gas-phase reaction of Ir(hfac)(CO)2 with CH3CH2I to give Ir(C2H5)(hfac)I(CO)2, hfac: hexafluoroacetylacetonate
functional: PW6B95-D3(BJ)//ωB97X-D3(BJ)
remark: the same calculation in ωB97M-V missed its lab check on transition metals' reaction enthalpies; the path may end in a higher isomer of the product
ΔHr(T = 298 K): -52.8 kJ/mol

decomposition of Co(CO)4* to Co(CO)3* + CO* on CH3CH(CH2)CH3-covered Al/Co-terminated CoAl(110) at 2.2 CH3CH(CH2)CH3/nm², slab area 0.91 × 10⁻¹⁴ cm² per cell
functional: harmonic transition-state theory on optB88-vdW//rev-vdW-DF2
remark: the same calculation in rev-vdW-DF2 missed its lab check on clean surfaces' barriers; it may split as it lands; may be too fast, as any rise to the separated fragments isn't counted
log10(kf/s⁻¹) at 200 °C: 12.3
log10(kf/s⁻¹) at 300 °C: 12.4
log10(kf/s⁻¹) at 400 °C: 12.4

bixbyite indium oxide, zirconium atom occupying an indium lattice site complexed with a magnesium atom occupying an indium lattice site, charge +1, spin 1/2, on the In site with 6 O at a mean 2.18 Å and the In site with 6 O at a mean 2.19 Å, about C1 symmetry, nucleus: In with 5 O at 2.09 to 2.19 Å, 2.58 Å from the atom with the most spin
functional: PBEsol on HSE06 geometries
e²Qq/h of ¹¹⁵In: 129 MHz
∫(ρ↑ − ρ↓) dV over the atom's Voronoi cell: -0.001 electrons

a-Ga-Zn-O (cation ratio Ga:Zn = 1:2), O atom (bonded to 2 Ga and 1 Zn; 3.08 Å from the defect) at an O vacancy (charge 0; the missing O was bonded to 1 Ga and 2 Zn; nearest metals Ga at 1.5 Å, Zn at 1.5 Å, Zn at 2.1 Å, Ga at 3.2 Å and Zn at 3.4 Å)
functional: DFT-r2SCAN
remark: not checked against measurements; a learned potential made the glass; with the core hole its sign may differ
initial-state ΔBE(O 1s) vs. the O mean in the defect-free film: 0.38 eV
O 1s binding energy shift in the initial-state approximation, relative to the same atom without the defect: 0.09 eV

amorphous phase of In-Ga-Zn-O with 1:1:2 cation stoichiometry, O atom (bonded to 2 In and 1 Ga; to 2 In, 1 Ga and 1 Zn without the defect; 3.36 Å from the defect) at an O vacancy with one H 4.8 Å away (charge -1; as H on metal; the missing O was bonded to 1 In and 2 Zn; the metals nearest to the vacant site are In at 1.4 Å, Zn at 2.0 Å, Zn at 2.5 Å, Zn at 3.1 Å and Zn at 3.3 Å)
functional: DFT-r2SCAN
remark: not checked against measurements; a learned potential made the glass; metals trap two of the electrons, and in HSE06 such forms are almost never as stable as charge +1; without the cell's charged background, about 0.2 eV higher per unit of positive charge; with the core hole its sign may differ
initial-state ΔBE(O 1s) vs. the O mean in the defect-free film: 0.36 eV
O 1s binding energy shift in the initial-state approximation, relative to the same atom without the defect: -0.53 eV

hydroxylated monoclinic HfO2(-111), with 2.3 terminal OH, 2.3 bridging OH and 2.3 H2O per nm², recoil ejection of OH from the surface, kick along the outward normal to the group OH as a whole, which has 1 O-Hf bond to the surface and whose O lies 0.56 Å below the highest atom, 1.31 nm² cell at 0 K, one trajectory after a recoil of 8.088 eV
functional: r2SCAN molecular dynamics
remark: the fragment may still share charge with the slab where its flight was stopped
maximum attractive force on the departing OH: 2.57 eV/Å
Δz(OH) at peak force: 0.62 angstrom
ejection angle from the surface normal as the OH clears the surface: 26 °
E∥ of OH as it clears the surface: 0.42 eV
internal kinetic energy of OH at the moment of escape: 0.05 eV
total kinetic energy of the slab atoms at the moment the OH comes clear: 0.39 eV

rhombohedral Bi2Te3 in R-3m, Ge on Bi's site
functional: DFT-HSE06
remark: spin-orbit coupling matters here, and is left out; a charge may not be stable; this method missed its lab check
(1+/1-) transition level above the valence band: 0.05 eV
(1+/1-) transition level below the conduction band: 0.82 eV

amorphous phase of In-Ga-Zn-O with 2:3:1 cation stoichiometry, O atom (bonded to 2 Ga and 1 Zn; to 2 Ga and 2 Zn without the defect; 2.71 Å from the defect) at interstitial H (charge -1; as H on metal; nearest metals Ga at 1.7 Å, Zn at 1.8 Å, Ga at 2.7 Å, Ga at 3.1 Å and In at 3.2 Å)
functional: DFT-r2SCAN
remark: not checked against measurements; a learned potential made the glass; usually not the lowest form at this charge; without the cell's charged background, about 0.2 eV higher per unit of positive charge; with the core hole its sign may differ
initial-state ΔBE(O 1s) vs. the O mean in the defect-free film: 0.01 eV
O 1s binding energy shift in the initial-state approximation, relative to the same atom without the defect: -0.25 eV

a-Ga-Zn-O (cation ratio Ga:Zn = 1:1), Zn atom (bonded to 4 O; 2.90 Å from the defect) at interstitial H (charge +1; as a hydroxyl; nearest metals Ga at 2.4 Å, Ga at 2.4 Å, Zn at 2.5 Å, Zn at 2.6 Å and Zn at 2.9 Å)
functional: DFT-r2SCAN
remark: not checked against measurements; a learned potential made the glass; without the cell's charged background, about 0.2 eV higher per unit of positive charge; with the core hole its sign may differ
initial-state ΔBE(Zn 1s) vs. the Zn mean in the defect-free film: 0.27 eV
Zn 1s binding energy shift in the initial-state approximation, relative to the same atom without the defect: 0.10 eV

Cu(100) with subsurface interstitial F, weakest-bound F at 10.2 atoms/nm² (6/cell), most stable site at 2.15–4.3 Å depth, others still adsorbed
functional: rev-vdW-DF2
remark: a host atom moved far off its site; metastable, as a structure with a displaced host atom lies lower
maximum host-atom displacement induced by all F atoms in the cell: 1.25 angstrom
host-lattice strain energy per cell due to all F atoms: 2.12 eV

aqueous [TiF2(OH)3(H2O)]²⁻, octahedral, doublet
functional: ωB97M-V/SMD//B3LYP-D4 with no outer waters
min. Ti-F Wiberg bond order (WBO): 0.41
max Wiberg BO for Ti–F bonds: 0.48
smallest Ti–O(hydroxide) Wiberg bond index (WBI): 0.51
maximum titanium–hydroxide bond order (Wiberg): 0.59
Ti–OH2 Wiberg bond index: 0.17

monoclinic zirconia in P21/c, manganese atom occupying a zirconium lattice site, charge -1, spin 2, about C1 symmetry, nucleus: O with 3 Zr at 2.09 to 2.19 Å and 1 Mn at 2.28 Å, 2.28 Å from the atom with the most spin
functional: r2SCAN on HSE06 geometries
remark: in a test radical the isotropic part was over 25% off the all-electron value
¹⁷O A_iso: -12.3 MHz
anisotropic ¹⁷O hyperfine coupling constant b (A∥ = a + 2b): -1.83 MHz

a-SiO2 between two Mo(110) contacts (1.8 extra O/nm²), O atom (bonded to 1 B at 1.39 Å, 1 Si at 1.64 Å and 1 Mo at 2.38 Å; bonded to the added B; 2.3 Å into the amorphous SiO2 from the electrode's outer plane) at interstitial B (1.7 Å into the amorphous SiO2 from the electrode's outer plane) in a stack
functional: PBEsol ΔSCF on r2SCAN geometries
remark: atoms' shifts narrowly missed their lab check; one small model of the interface; the stack has a lower, rebuilt form; includes a wider rearrangement of the stack
O 1s BE shift vs. the same atom without the defect: 1.92 eV
O 1s core-level shift in the initial-state approximation, with respect to the same atom in the absence of the defect: 1.27 eV
O 1s chemical shift due to final-state effects, relative to the same atom in the defect-free system: 0.65 eV

β-Si3N4(0001) slab with 6.0 OH and 6.0 NH surface sites per nm², reaction O-H* + AlMe3 → O-AlMe2* + CH4 (first ligand exchange), simulation box cross-sectional area: 1.50 nm2
functional: transition-state theory on rev-vdW-DF2//r2SCAN+rVV10
remark: r2SCAN+rVV10 missed its lab check on barriers
log10(kf/s⁻¹) at 400 °C starting from the adsorbed pre-reaction complex: 9.0

IGZO in P2/m, tungsten atom occupying a gallium lattice site, Ga and Zn ordered in rows, charge +2, spin 1/2, about Cs symmetry, nucleus: W with 5 O at 1.84 to 2.11 Å, part of the defect and with the most spin
functional: r2SCAN on HSE06 geometries
remark: transition-metal guests' couplings missed their lab check; sensitive to the k-mesh; the orbital term is left out, and may be large; the isotropic part lacks core polarization; in a test radical the isotropic part was over 25% off the all-electron value
axial hyperfine parameter b for ¹⁸³W (with A∥ = a + 2b): -27.8 MHz

low quartz (silica), zirconium atom occupying a silicon lattice site complexed with a zirconium atom occupying a silicon lattice site, charge -1, spin 1/2, about C1 symmetry, nucleus: Zr with 4 O at 1.93 to 1.97 Å, part of the defect, 3.06 Å from the atom with the most spin
functional: r2SCAN on HSE06 geometries
remark: a lower, rearranged state exists
∫(ρ↑ − ρ↓) dV over the atom's Voronoi cell: 0.259 electrons

RuTi in Pm-3m, Au dissolved, rich limits from the elemental reference phases or the onset of spontaneous vacancy formation, neglecting secondary compound phases
functional: optB86b-vdW on r2SCAN geometries
remark: the same calculation in r2SCAN missed its lab check; this route is in doubt
equilibrium activation energy Q for diffusion via Ru vacancies in the Ru-rich limit, measured from its lowest-energy site: 7.29 eV
activation energy for Ru-vacancy-mediated diffusion at equilibrium under Ti-rich conditions, referenced to the most stable site: 4.81 eV

cubic diamond (carbon), substitutional gallium, charge 0, spin 1/2, about C3v symmetry, nucleus: Ga with 4 C at 1.78 to 1.86 Å, part of the defect, 1.86 Å from the atom with the most spin
functional: PBEsol on HSE06 geometries
remark: the isotropic part lacks core polarization
isotropic hyperfine parameter a(⁶⁹Ga): -40.7 MHz
axial hyperfine coupling constant b of ⁶⁹Ga (with A∥ = a + 2b): 61.0 MHz

ruthenium monosilicide in Pm-3m, indium diffusion via vacancies, at a Si lattice site with a paired Si vacancy, rich limits bounded by the pure elements or by spontaneously forming vacancies, no competing compounds included
functional: optB86b-vdW on r2SCAN geometries
remark: the same calculation in r2SCAN missed its lab check; diffusion in real samples may be far faster
activation energy of diffusion with equilibrium vacancies, Ru-rich: 1.98 eV
activation energy of diffusion with equilibrium vacancies, Si-rich: 2.58 eV

gallium arsenide in F-43m, ordered alloy with zinc at a site fraction x = 1/8 on the gallium sublattice, cell formula Ga7ZnAs8, SG F-43m, charge 0
functional: DFT-r2SCAN
remark: good to about 1 Å³
volume difference from the pure host crystal per zinc atom: -1.6 Å³

intermediate in the aqueous cleavage of the Si-Si bond of Si(OH)-Si at a corner of a ten-atom cage cut from silicon and capped with H, as on a (111) face (a cluster model of silicon) by water (helped by NH3), 3 further explicit waters, etchant at 1 mol/L, direct path with no adduct; at this point: with the bond broken and a new group on the center
functional: B3LYP-D4/C-PCM
r(Si–Si_leaving): 3.206 angstrom

dissociation of adsorbed Si2H6 into adsorbed SiH3SiH2 and H on Si-precovered Ru(10-15) (5.9 Si atoms per nm²), slab area 1.35 × 10⁻¹⁴ cm² per cell
functional: harmonic transition-state theory on rev-vdW-DF2
remark: this method missed its lab check on clean surfaces' barriers
log10 of the reaction probability per incident gas molecule at 300 °C: 0.0

(001) face of silicon (2×1 structure, rest of the surface covered with H), band of the antisymmetric Si-H stretch of SiH3 bonded to Ge (2 modes per cell) at the reacting site after the step SiH3CH3(g) → SiH3* + CH3* (at the two atoms of one dimer (bare Ge and bare Ge)), computational cell 2.4 nm² in area
functional: r2SCAN+rVV10
remark: not checked against measurements; the product may have lower forms
infrared intensity per cell for polarization perpendicular to the surface: 1.0 km/mol

the reaction MoCp(CO)2(NO)* + O* → Mo(cyclo[CCHCHCHCH])(CO)2(NO)* + OH* on Mo(321) precovered with 10.8 O per nm², 1.67 nm² cell
functional: rev-vdW-DF2
stretched C-H bond length in the TS geometry (bond breaking): 1.61 angstrom
H-O bond length in the transition state (forming bond): 1.22 angstrom
magnitude of the imaginary frequency at the transition state in the rigid-slab approximation: 1463 cm-1
transition-state net Bader charge of the adsorbate: -3.76 e
ΔE_ZPE‡ for the forward reaction: -0.19 eV

SiH2Cl2* scission to SiH2Cl* + Cl* on Si-terminated IrSi (011) (axis convention b < a < c) precovered by 5.1 F nm⁻², slab area 1.57 × 10⁻¹⁴ cm² per cell
functional: optB88-vdW//rev-vdW-DF2
remark: the same calculation in rev-vdW-DF2 missed its lab check on clean surfaces' barriers; any barrier to entering the layer is left out; only an estimate, as no saddle converged
transition-state energy relative to the gas-phase reactant: 0.10 eV

wurtzite AlN with 12.5% Zn and 12.5% Sn on the cation sublattice, no applied stress, one quasirandom Al36Zn6Sn6N48 supercell, single-domain homogeneous reversal by way of the h-BN-type structure
functional: DFT-PBEsol
remark: the same calculation in r2SCAN+rVV10 missed its lab check; real films switch at far lower fields
forward-switching intrinsic Ec, from the steepest gradient of the energy–polarization path: 27.3 MV/cm
ideal coercive field from the steepest point of the switching energy profile, backward: 26.4 MV/cm

bulk InAs (F-43m) in which 1.56% of the indium sites are occupied by calcium (impurity density 2.8×10²⁰ cm⁻³), periodically repeated neutral impurity, at the pure host's r2SCAN+rVV10 lattice constants, SOC not included
functional: TASK on r2SCAN geometries
remark: not checked against measurements
number of delocalised holes introduced per dopant: 1

2H-aluminum nitride, technetium atom occupying an aluminum lattice site, charge +2, spin 1, about C3v symmetry, nucleus: N with 1 Tc at 1.94 Å and 3 Al at 1.96 Å, 1.94 Å from the atom with the most spin
functional: r2SCAN on HSE06 geometries
CQ(¹⁴N): 1.46 MHz
∫(ρ↑ − ρ↓) dV over the atom's Voronoi cell: 0.116 electrons

Pt(MeCp)Me3 adsorbed on Ge(100)-(2×1), with one Cl on each dimer atom, molecularly adsorbed at 0.78 per nm²
functional: r2SCAN+rVV10
remark: not checked against measurements
energy of adsorption, negative when adsorption is favorable: -0.51 eV

hafnon (hafnium silicate), diffusion of oxygen-site nitrogen via oxygen vacancies, path: the lowest for long-range travel along one line, charge -1
functional: DFT-HSE06
remark: a rival form or path lies close; not checked against measurements
activation volume for migration (positive when the barrier increases with pressure): 4.9 Å³
dE_m/dε for in-plane biaxial strain, (001) plane (ε > 0 in tension): -92 meV/%
minimum strain derivative of the migration barrier over orientations, uniaxial stress along [100] (tensile strain positive): -59 meV/%
largest (most positive) strain coefficient of the migration energy among orientations, under uniaxial tension along [100]: -28 meV/%

regular Ge-Ge bond with added H near the interface of nitrided GeO2 on Ge(001), at a depth of 1.1 Å in the Ge from interface 2
functional: DFT-r2SCAN
remark: one site in one model; the passivant doesn't stay bonded at the defect; the defect moves or rebonds away from this site; its depth differs with its charge; not checked against measurements
binding energy relative to interstitial H at a depth of 7.2 Å in the Ge (positive if bound) with the Fermi level at the Ge conduction band minimum: 1.21 eV

loss of H⁺ from [Y(C5H7O2)(H2O)6]²⁺ to form [Y(C5H7O2)(OH)(H2O)5]⁺ in aqueous solution, ligand, in any protonation state: acetylacetonate
functional: PBE0-D3(BJ)/SMD//B3LYP-D4 with no outer waters and a literature proton hydration energy
remark: the same calculation in ωB97M-V/SMD missed its lab check; the method's mean absolute error on like measurements is 4.1 log units
pK_a at 25 °C: 11.3